Relaxed structures from a DFT study of S on P's site at the perfect screw dislocation in InP (F-43m)

They can include metastable forms and reference structures, such as a clean host or a free molecule. Learned potentials proposed many of the starting structures, and made any amorphous part.

The defect in the dipole's cell (In288P287S, net moment 1 μB), relaxed in r2SCAN:
576
Lattice="22.1075 -20.4519 2.0873 21.4886 20.4519 -2.0897 0 0 16.707" pbc="T T T"
In 31.323 10.654 -1.007
P 14.389 9.742 -0.839
P 28.895 9.861 -0.775
In 14.385 7.178 -0.725
In 16.798 10.597 -0.656
P 26.488 6.436 -0.574
P 21.651 9.801 -0.569
In 24.058 10.68 -0.601
P 16.797 13.157 -0.64
In 26.466 14.115 -0.631
P 19.252 6.368 -0.544
In 21.654 7.245 -0.511
P 24.056 13.236 -0.538
In 19.205 14.024 -0.526
In 19.276 3.815 -0.376
In 26.497 3.886 -0.39
P 19.181 16.579 -0.375
In 21.583 17.462 -0.334
In 42.339 0.412 -0.002
In 24.151 0.453 -0.015
P 21.47 20.008 -0.047
In 5.998 0.495 0.105
P 26.742 -3.81 0.43
In 14.699 -3.076 0.418
In 31.274 0.576 0.441
P 5.913 3.038 0.417
In 29.143 -2.93 0.55
In 37.415 3.752 0.453
P 35.002 2.848 0.655
In 8.318 3.872 0.684
In 12.29 -6.554 0.836
P 12.35 -4.038 0.776
P 8.32 6.437 0.782
P 31.633 -7.212 0.86
In 32.553 7.24 0.931
P 10.749 9.778 1.008
P 32.553 9.797 1.043
In 10.745 7.209 1.121
P 9.842 -7.244 1.2
In 34.035 -6.366 1.195
In 13.175 10.581 1.223
P 34.004 -3.768 1.273
P 30.115 6.505 1.281
In 27.689 10.723 1.341
P 13.232 2.889 1.366
In 30.129 3.975 1.372
P 15.616 6.336 1.397
P 18.02 9.76 1.446
P 27.699 13.279 1.426
In 15.589 13.99 1.446
P 11.149 -0.614 1.529
In 18.022 7.201 1.522
In 25.275 7.293 1.516
P 25.28 9.848 1.479
In 20.427 10.632 1.516
P 4.951 -3.781 1.646
In 36.449 -3.046 1.607
In 7.353 -2.871 1.571
In 15.627 3.774 1.571
P 22.874 6.409 1.587
P 20.422 13.188 1.558
In 22.829 14.066 1.566
P 20.498 2.964 1.747
P 27.75 3.018 1.677
P 22.8 16.618 1.732
In 22.889 3.855 1.753
P 36.318 -0.503 2.006
In 13.465 0.375 1.979
P 18.214 -0.472 2.104
P 25.351 -0.417 2.106
In 20.594 0.42 2.076
In 38.742 0.385 2.081
In 2.365 0.453 2.078
In 27.722 0.458 2.057
P 7.225 -0.351 2.152
P 20.798 -17.493 2.397
In 23.203 -16.607 2.409
P 23.099 -3.842 2.404
In 18.283 -3.02 2.391
P 15.891 -3.902 2.528
In 25.494 -2.958 2.467
P 38.662 2.921 2.499
In 4.715 3.871 2.521
P 23.177 -14.051 2.564
In 18.333 -13.265 2.608
In 25.587 -13.182 2.645
In 20.736 -9.83 2.618
P 20.727 -7.272 2.566
In 23.131 -6.397 2.574
P 15.919 -14.14 2.719
P 18.327 -10.706 2.674
P 25.587 -10.618 2.674
P 28.002 -7.182 2.727
In 15.897 -6.453 2.67
P 30.455 -3.756 2.722
In 11.05 -2.995 2.743
In 27.995 -9.745 2.816
P 9.553 3.144 2.824
In 13.491 -9.855 2.894
P 13.493 -7.305 2.936
In 30.422 -6.339 2.908
In 33.791 3.805 2.854
In 9.471 0.603 3.046
P 33.788 6.364 2.966
In 31.334 10.69 3.169
P 35.291 -7.312 3.255
In 8.633 -6.314 3.333
In 31.263 0.65 3.283
P 11.983 6.348 3.256
P 14.392 9.742 3.35
In 11.992 3.776 3.381
In 28.894 7.328 3.4
P 28.907 9.877 3.407
P 8.666 -3.746 3.534
In 32.848 -3.033 3.457
P 31.356 3.182 3.463
In 14.397 7.181 3.458
In 16.803 10.593 3.523
P 16.806 13.151 3.541
In 26.463 14.109 3.547
P 19.242 6.361 3.633
P 26.496 6.447 3.598
P 21.645 9.799 3.608
In 24.052 10.678 3.576
P 24.052 13.233 3.639
P 37.696 -3.906 3.666
P 16.858 2.924 3.713
In 26.513 3.894 3.736
In 21.644 7.243 3.664
In 19.212 14.026 3.654
In 40.095 -3.024 3.819
In 3.716 -2.949 3.78
In 19.258 3.804 3.802
P 19.194 16.58 3.809
P 24.12 3.008 3.857
In 21.594 17.469 3.85
P 40.018 -0.476 4.107
P 3.537 -0.415 4.147
In 16.917 0.385 4.127
P 21.501 20.015 4.148
P 14.505 -0.494 4.195
P 21.814 -0.441 4.182
P 29.038 -0.345 4.169
In 35.319 0.394 4.223
In 42.408 0.417 4.163
In 5.914 0.452 4.239
In 24.185 0.464 4.173
P 24.417 -17.453 4.48
In 19.583 -16.649 4.514
P 19.498 -3.874 4.492
In 21.891 -2.99 4.471
P 26.745 -3.787 4.596
In 14.639 -3.034 4.588
P 5.944 3.016 4.589
In 37.465 3.788 4.644
P 19.556 -14.093 4.681
P 26.797 -14.023 4.74
In 21.965 -13.215 4.661
P 21.956 -10.656 4.709
P 17.119 -7.302 4.746
P 24.359 -7.223 4.682
In 19.52 -6.427 4.65
In 29.143 -2.888 4.687
P 33.012 -0.631 4.651
In 14.722 -13.27 4.843
In 17.124 -9.854 4.776
In 24.366 -9.785 4.75
In 26.767 -6.351 4.782
P 35.063 2.897 4.834
In 29.205 -13.17 4.929
P 14.718 -10.721 4.941
P 29.205 -10.612 4.921
P 12.206 -3.775 4.921
In 8.332 3.956 4.898
P 31.638 -7.258 5.03
In 12.239 -6.357 5.004
P 8.313 6.492 4.971
In 31.631 -9.822 5.148
In 32.555 7.242 5.101
P 10.752 9.775 5.189
P 32.551 9.799 5.214
In 10.755 7.21 5.3
P 9.838 -7.201 5.382
In 34.092 -6.583 5.359
P 34.165 -4.059 5.4
In 13.183 10.55 5.433
P 30.12 6.496 5.472
In 27.682 10.719 5.52
P 13.221 2.836 5.556
In 30.093 3.96 5.557
P 15.609 6.321 5.583
P 18.018 9.755 5.628
P 27.686 13.27 5.61
In 15.598 13.967 5.633
In 7.375 -2.91 5.735
In 18.014 7.194 5.702
In 25.27 7.288 5.688
P 25.274 9.842 5.655
In 20.425 10.632 5.696
P 20.426 13.191 5.74
In 22.835 14.073 5.745
P 4.958 -3.793 5.822
In 36.516 -3.084 5.778
In 15.608 3.752 5.76
P 22.868 6.409 5.761
In 9.5 0.524 5.95
P 20.494 2.965 5.919
P 27.721 3.056 5.855
In 22.885 3.856 5.919
P 22.815 16.628 5.914
P 18.198 -0.476 6.217
P 36.577 -0.545 6.189
In 20.577 0.418 6.22
In 27.772 0.517 6.191
P 7.14 -0.402 6.285
P 25.408 -0.404 6.29
In 13.307 0.314 6.323
In 38.915 0.392 6.26
In 2.404 0.453 6.292
P 20.808 -17.492 6.575
In 23.21 -16.61 6.587
P 23.114 -3.829 6.588
In 18.263 -3.02 6.552
In 25.513 -2.951 6.645
P 23.182 -14.053 6.742
P 20.733 -7.26 6.749
P 15.871 -3.903 6.67
P 38.696 2.918 6.68
In 4.727 3.865 6.675
In 18.348 -13.244 6.79
In 25.591 -13.185 6.827
In 20.743 -9.817 6.799
In 15.891 -6.453 6.831
In 23.138 -6.388 6.754
P 15.937 -14.111 6.907
P 18.335 -10.688 6.858
P 25.58 -10.626 6.851
P 27.985 -7.214 6.896
P 30.407 -3.819 6.853
P 33.051 -0.686 6.887
In 13.486 -9.845 7.034
In 27.993 -9.776 6.99
P 13.479 -7.294 7.037
P 9.54 2.962 6.95
In 33.827 3.798 7.01
In 30.403 -6.389 7.067
P 33.776 6.355 7.141
In 11.064 -3.049 7.16
In 31.323 10.666 7.347
In 32.854 -3.217 7.38
P 11.968 6.322 7.434
P 35.306 -7.355 7.487
In 8.616 -6.322 7.528
P 11.176 -0.538 7.512
In 11.937 3.743 7.524
P 31.368 3.112 7.617
In 14.384 7.158 7.645
In 28.883 7.322 7.579
P 14.391 9.72 7.554
P 28.896 9.864 7.585
P 8.632 -3.769 7.749
In 16.8 10.582 7.71
P 16.805 13.14 7.734
In 26.467 14.12 7.73
In 31.137 0.633 7.819
P 19.247 6.371 7.812
P 26.485 6.447 7.778
In 21.649 7.248 7.842
P 21.648 9.804 7.787
In 24.056 10.683 7.754
P 24.055 13.239 7.819
In 19.209 14.018 7.837
P 37.712 -3.932 7.864
P 16.876 2.925 7.895
In 26.481 3.899 7.928
In 40.102 -3.035 8.006
In 3.735 -2.933 7.959
P 24.098 3.002 8.032
In 19.265 3.816 7.978
P 19.191 16.572 7.999
In 21.59 17.463 8.029
In 35.211 0.325 8.214
P 40.062 -0.49 8.327
P 3.645 -0.394 8.342
In 17.058 0.389 8.31
In 24.168 0.458 8.338
P 21.502 20.008 8.335
P 14.726 -0.527 8.357
P 21.782 -0.437 8.351
P 28.959 -0.425 8.385
In 42.429 0.419 8.358
In 6.062 0.488 8.468
In 21.877 -2.985 8.645
P 24.426 -17.45 8.66
In 19.605 -16.638 8.699
P 19.479 -3.865 8.663
In 21.973 -13.212 8.838
In 19.506 -6.42 8.827
P 26.753 -3.8 8.771
In 14.674 -3.058 8.772
P 5.929 3.03 8.772
In 37.428 3.737 8.81
P 19.565 -14.086 8.859
P 26.806 -14.027 8.919
P 21.96 -10.655 8.886
In 24.369 -9.787 8.929
P 17.099 -7.29 8.924
P 24.36 -7.227 8.859
In 29.178 -2.982 8.887
In 14.711 -13.252 9.023
In 17.11 -9.846 8.955
In 26.768 -6.364 8.955
P 35.013 2.819 8.997
In 8.349 3.818 9.031
In 29.212 -13.166 9.14
P 14.692 -10.694 9.114
P 29.209 -10.609 9.109
P 12.324 -4.006 9.148
P 8.333 6.397 9.139
P 31.633 -7.245 9.203
In 12.287 -6.517 9.188
In 31.636 -9.813 9.326
In 32.554 7.231 9.284
P 10.747 9.773 9.367
P 32.548 9.787 9.393
In 34.063 -6.477 9.517
P 34.077 -3.926 9.527
In 10.749 7.2 9.476
P 9.843 -7.235 9.555
P 30.12 6.468 9.634
In 13.165 10.594 9.603
P 13.216 2.865 9.721
In 30.077 3.935 9.746
In 27.685 10.711 9.702
P 15.609 6.326 9.768
P 18.017 9.753 9.814
P 25.274 9.841 9.833
P 27.693 13.265 9.784
In 15.58 13.992 9.805
In 36.476 -3.059 9.922
In 7.372 -2.863 9.945
In 15.606 3.76 9.929
P 22.867 6.404 9.94
In 18.015 7.193 9.883
In 25.267 7.289 9.872
In 20.424 10.627 9.876
P 20.419 13.184 9.924
In 22.825 14.063 9.925
P 4.963 -3.777 10.01
P 11.093 -0.665 9.99
P 27.704 3.038 10.026
P 20.488 2.96 10.099
In 22.879 3.851 10.105
P 22.796 16.615 10.098
P 36.425 -0.524 10.298
In 13.396 0.334 10.338
In 20.579 0.416 10.429
In 38.806 0.368 10.404
In 2.398 0.452 10.438
In 27.734 0.511 10.423
P 18.194 -0.473 10.463
P 25.382 -0.42 10.458
P 7.263 -0.345 10.549
In 18.273 -3.02 10.746
P 20.82 -17.489 10.76
In 23.221 -16.601 10.768
P 23.11 -3.838 10.756
In 25.513 -2.967 10.82
P 23.184 -14.047 10.921
P 20.728 -7.269 10.918
In 23.133 -6.395 10.928
P 15.878 -3.896 10.881
P 38.664 2.903 10.856
In 4.732 3.871 10.877
In 18.331 -13.264 10.963
In 25.594 -13.184 11
P 18.326 -10.705 11.026
P 25.586 -10.622 11.028
In 20.735 -9.828 10.972
In 15.889 -6.447 11.026
P 33.031 -0.459 11.034
P 15.918 -14.149 11.07
P 27.995 -7.193 11.075
P 30.429 -3.792 11.054
In 13.486 -9.855 11.247
In 27.994 -9.754 11.167
In 30.418 -6.365 11.248
In 11.053 -2.964 11.177
P 9.551 3.102 11.209
In 33.785 3.77 11.197
P 13.485 -7.306 11.284
P 33.769 6.333 11.317
In 32.832 -2.949 11.517
In 9.525 0.562 11.543
In 31.329 10.666 11.524
P 35.275 -7.295 11.646
P 11.982 6.342 11.617
In 8.625 -6.326 11.691
In 11.983 3.764 11.731
P 14.382 9.762 11.726
P 31.328 3.132 11.821
In 14.388 7.194 11.822
In 28.9 7.29 11.765
P 28.906 9.843 11.761
P 8.661 -3.769 11.91
In 16.797 10.601 11.885
In 24.049 10.67 11.932
P 16.79 13.161 11.908
In 26.457 14.102 11.899
P 37.668 -3.905 12.027
P 19.238 6.351 11.989
P 26.491 6.442 11.954
In 21.64 7.234 12.02
P 21.643 9.79 11.964
P 24.049 13.224 11.994
In 19.199 14.026 12.014
In 3.712 -2.95 12.137
In 31.134 0.643 12.086
P 16.846 2.91 12.069
In 26.489 3.896 12.119
In 40.071 -3.031 12.178
P 24.106 2.997 12.207
In 19.248 3.793 12.158
P 19.167 16.581 12.173
In 21.57 17.465 12.207
In 35.073 0.359 12.382
P 39.996 -0.484 12.481
P 3.537 -0.416 12.522
P 21.816 -0.449 12.523
In 16.887 0.371 12.491
In 42.388 0.412 12.527
In 24.189 0.454 12.526
P 21.462 20.01 12.518
P 14.461 -0.501 12.582
P 28.933 -0.408 12.576
In 5.915 0.451 12.606
P 24.434 -17.452 12.837
P 19.499 -3.881 12.84
In 21.892 -2.996 12.824
In 19.578 -16.651 12.869
P 19.553 -14.096 13.034
In 21.962 -13.216 13.015
P 24.356 -7.227 13.035
In 19.515 -6.434 13.004
P 26.746 -3.799 12.957
In 14.637 -3.038 12.954
P 5.946 3.017 12.955
In 37.403 3.742 12.99
P 26.808 -14.021 13.094
P 21.953 -10.658 13.062
In 17.115 -9.866 13.129
In 24.363 -9.788 13.103
P 17.114 -7.311 13.097
In 26.765 -6.362 13.134
In 29.162 -2.958 13.065
In 14.708 -13.292 13.194
P 34.992 2.845 13.199
In 29.219 -13.171 13.276
P 14.708 -10.74 13.289
P 29.215 -10.609 13.271
P 12.217 -3.822 13.309
In 8.332 3.965 13.257
P 8.317 6.503 13.329
P 31.632 -7.227 13.384
In 12.239 -6.394 13.37
In 31.637 -9.796 13.499
In 32.545 7.214 13.464
P 10.75 9.802 13.543
P 32.546 9.773 13.568
P 9.833 -7.227 13.735
In 34.046 -6.401 13.684
P 34.037 -3.832 13.674
In 10.757 7.231 13.651
P 30.121 6.434 13.834
In 13.158 10.646 13.777
P 13.206 2.823 13.932
P 15.606 6.311 13.935
In 27.68 10.705 13.867
In 30.088 3.887 13.996
In 25.269 7.279 14.05
P 18.017 9.751 13.981
P 25.273 9.833 14.008
In 20.424 10.627 14.049
P 27.68 13.256 13.958
In 15.569 14.013 13.982
In 36.446 -3.037 14.103
In 7.363 -2.928 14.083
In 15.603 3.741 14.117
P 22.868 6.4 14.115
In 18.012 7.189 14.056
P 20.423 13.185 14.092
In 22.83 14.067 14.096
P 4.947 -3.801 14.18
P 27.696 3.034 14.218
P 20.495 2.958 14.27
In 22.887 3.848 14.28
P 22.804 16.62 14.262
P 36.357 -0.492 14.444
In 9.442 0.564 14.445
P 18.203 -0.488 14.56
P 25.387 -0.412 14.649
In 20.58 0.411 14.564
In 38.76 0.378 14.573
In 2.366 0.453 14.647
In 27.755 0.509 14.636
P 7.103 -0.423 14.671
In 13.336 0.326 14.754
P 20.803 -17.495 14.929
In 23.207 -16.61 14.935
P 23.112 -3.839 14.941
In 18.27 -3.031 14.905
P 15.88 -3.919 15.022
In 25.51 -2.955 15.007
P 38.658 2.909 15.027
In 4.715 3.875 15.027
P 23.183 -14.053 15.093
In 18.325 -13.266 15.141
P 20.729 -7.271 15.102
In 23.134 -6.396 15.109
In 25.593 -13.179 15.175
P 18.325 -10.706 15.21
P 25.586 -10.619 15.202
In 20.733 -9.829 15.153
In 15.892 -6.47 15.186
P 30.42 -3.774 15.248
P 15.914 -14.147 15.257
In 28 -9.761 15.336
P 27.997 -7.196 15.251
P 9.532 3.006 15.341
In 13.484 -9.876 15.391
P 13.484 -7.326 15.398
In 30.414 -6.352 15.428
In 33.724 3.766 15.394
In 11.05 -3.128 15.516
P 33.764 6.333 15.503
S 32.977 -0.51 15.657
P 35.248 -7.23 15.828
In 32.84 -3.044 15.768
P 11.968 6.341 15.786
In 8.611 -6.35 15.875
In 11.939 3.769 15.891
In 28.884 7.317 15.923
P 11.15 -0.608 15.966
P 31.34 2.954 16.019
P 8.616 -3.796 16.098
P 37.644 -3.88 16.208
P 16.886 2.924 16.247
In 3.718 -2.936 16.306
In 40.055 -3.021 16.358
P 24.104 2.999 16.39
In 35.194 0.367 16.597
P 14.764 -0.541 16.725
P 39.938 -0.475 16.663
P 3.6 -0.4 16.694
P 21.77 -0.443 16.7
P 28.96 -0.415 16.723
In 17.095 0.394 16.657
P 24.416 -17.449 17.012
In 19.575 -16.652 17.042
P 19.481 -3.874 17.016
In 21.876 -2.99 16.996
P 19.553 -14.098 17.208
In 21.963 -13.221 17.187
P 21.956 -10.663 17.238
P 24.358 -7.233 17.213
In 19.506 -6.43 17.18
P 26.803 -14.016 17.27
In 17.105 -9.861 17.308
In 24.365 -9.792 17.28
P 17.101 -7.304 17.278
In 26.765 -6.367 17.312
In 14.696 -13.275 17.374
In 29.205 -13.14 17.485
P 14.69 -10.714 17.472
P 29.211 -10.583 17.46
In 31.639 -9.786 17.683
